{"formula": "rhombohedral LiHSe", "sg": "R-3", "xc": "DFT (PBE)", "net magnetization [μ_B/atom]": 0.00}
{"formula": "tetragonal Mn3FeIr6", "sg": "I4/mmm", "xc": "r2SCAN meta-GGA", "remark": "the magnetic order is undecided", "net magnetization [μ_B/atom]": 0.31}
{"formula": "tetragonal Cs2KBiCl6", "sg": "P42/m", "xc": "r2SCAN+rVV10", "net magnetization [μ_B/atom]": 0.00}
{"formula": "trigonal Rb2Sr2Ir2O9", "sg": "P-3m1", "xc": "r2SCAN meta-GGA", "net magnetization [μ_B/atom]": 0.00}
{"formula": "LaRhAl4Si2", "sg": "P4/mmm", "xc": "r2SCAN meta-GGA", "net magnetization [μ_B/atom]": 0.00}
{"formula": "YCoSi3", "sg": "Cmcm", "xc": "r2SCAN meta-GGA", "net magnetization [μ_B/atom]": 0.00}
{"formula": "orthorhombic SrV2F6", "sg": "Fddd", "xc": "r2SCAN meta-GGA", "net magnetization [μ_B/atom]": 0.00}
{"formula": "orthorhombic ScBC", "sg": "Cmcm", "xc": "rev-vdW-DF2", "net magnetization [μ_B/atom]": 0.00}
{"formula": "tetragonal ZrMnFeIr5", "sg": "I4mm", "xc": "r2SCAN meta-GGA", "net magnetization [μ_B/atom]": 0.03}
{"formula": "rhombohedral WCl3", "sg": "R-3c", "xc": "r2SCAN+U+rVV10", "net magnetization [μ_B/atom]": 0.00}
{"formula": "trigonal Si4BC4S", "sg": "P-3m1", "xc": "r2SCAN+rVV10", "net magnetization [μ_B/atom]": 0.00}
{"formula": "monoclinic La2Mn2Si2C", "sg": "C2/m", "xc": "r2SCAN meta-GGA", "net magnetization [μ_B/atom]": 0.00}
{"formula": "monoclinic Hf2Ti3S2", "sg": "C2/c", "xc": "r2SCAN meta-GGA", "net magnetization [μ_B/atom]": 0.00}
{"formula": "orthorhombic K4LiAlS4", "sg": "I222", "xc": "DFT (PBE)", "net magnetization [μ_B/atom]": 0.00}
{"formula": "Fe2Co2Ga", "sg": "R-3m", "xc": "r2SCAN meta-GGA", "net magnetization [μ_B/atom]": 1.75}
{"formula": "orthorhombic MgMn2Cl6", "sg": "Pnnm", "xc": "r2SCAN+U", "net magnetization [μ_B/atom]": 0.00}